We ran r2SCAN on Hf₄Al₁₁Si in Pmmm, no. 47 and found that its spectral extent of optical hyperbolicity is 0.00 eV and its mean imaginary dielectric constant ε₂ due to interband transitions at wavelengths of 800 to 2500 nm is 29.
We ran r2SCAN on SrLa2Rh9 in R-3m and found that its spectral extent of optical hyperbolicity is 0.00 eV and its mean imaginary dielectric constant ε₂ due to interband transitions at wavelengths of 800 to 2500 nm is 53.